{"formula": "spinel Ni₂GeO₄", "case": "under 12 GPa pressure", "xc": "r2SCAN+rVV10", "volume [Å³/atom]": 9.4}
{"formula": "cubic ZrAgZn₂", "sg": "Fm3̄m", "xc": "GGA-PBEsol", "formation energy [eV/atom]": -0.20}
{"formula": "hexagonal Gd₂O₃", "case": "(101̄0) biaxial strain, ε = -2.4%", "experimental value": "unstrained Gd2O3 (bixbyite, Ia-3): band gap = 5.3 eV", "xc": "HSE", "calculated band gap [eV]": 5.29}
{"formula": "cubic Pd₂AgZn", "sg": "Fm3̄m", "xc": "BEEF-vdW", "remark": "without LO-TO splitting", "highest zone-center phonon frequency [cm-1]": 180}
{"formula": "trigonal ZrPt₂SSe₅", "sg": "P3m1", "case": "+1.5% strain applied along the [0001] axis", "xc": "rVV10", "density of states within about 0.2 eV of the Fermi level [states/eV per atom]": 0.131, "energy relative to the unstrained cell [meV/atom]": 0.533, "uniaxial stress, positive in tension [GPa]": 0.502}
{"formula": "tetragonal ScZrTaO₆", "sg": "P4₂nm", "case": "under biaxial strain of +2.4% in the (001) plane, other dimensions fixed", "xc": "MACE-MPA-0+D3(BJ) (machine-learned potential)", "lowest optical phonon at the zone centre (negative if imaginary) [cm⁻¹]": 43.35}
{"formula": "rhombohedral NaLa₂NbO₆", "sg": "R3", "xc": "GW (G0W0 from HSE06)", "calculated band gap [eV]": 5.92}
{"formula": "monoclinic Sb₂SSeTe", "sg": "P2₁/m", "xc": "evGW0@r2SCAN", "calculated band gap [eV]": 0.37}
{"formula": "orthorhombic WCu₃Al₄", "sg": "Cmmm", "xc": "GGA-PBEsol", "bulk modulus [GPa]": 150}
{"formula": "monoclinic GdGaO₃", "sg": "C2/m", "xc": "vdW-DF-cx+U", "net magnetic moment [μB/atom]": 1.40}
{"formula": "c-Zr₃N₄", "case": "(001) biaxial strain, ε = +1%", "xc": "Hartree-Fock", "energy relative to the unstrained cell [meV/atom]": 1.030, "mean in-plane stress, positive in tension [GPa]": 1.695}
{"formula": "orthorhombic HfVC", "sg": "Fmmm", "xc": "GGA-PBEsol", "density of states within about 0.2 eV of the Fermi level [states/eV per atom]": 0.645, "shear modulus (Hill average) [GPa]": 117.1, "Young's modulus (Hill average) [GPa]": 297.3, "Drude plasma energy (mean over directions) [eV]": 4.195, "resistivity times mean free path, ρλ (mean over directions) [10⁻¹⁶ Ω m²]": 10.43, "Poisson's ratio (Hill average)": 0.269}
{"formula": "monoclinic ordered Sn₀.₁₂₅Ge₀.₁₂₅Si₀.₇₅", "sg": "Pm", "xc": "LDA", "highest zone-centre vibration of the computed cell [cm⁻¹]": 501.4, "energy of mixing from GeSi3 and SnSi3 in the Pmm2 structure [meV/atom]": 9.305}
{"formula": "trigonal ordered Mg₀.₅Cd₀.₅S₀.₅Se₀.₅", "sg": "P3m1", "case": "under 6 GPa pressure", "xc": "GGA-PBEsol", "change in volume [%]": -8.621}
{"formula": "B8 BaO", "experimental value": "BaO (NaCl type, Fm-3m): smallest direct gap = 3.98 eV (single crystal, 2 K, direct gap at X point)", "xc": "MN12-SX", "calculated smallest direct gap [eV]": 3.540}
{"formula": "1T-VSe₂", "case": "under +1.5% shear between [11̄00] and [112̄0]", "xc": "LDA (VWN)", "density of states within about 0.2 eV of the Fermi level [states/eV per atom]": 0.891, "mean Fermi velocity [10⁵ m/s]": 2.655, "largest spin moment on one atom [μB]": 0.000}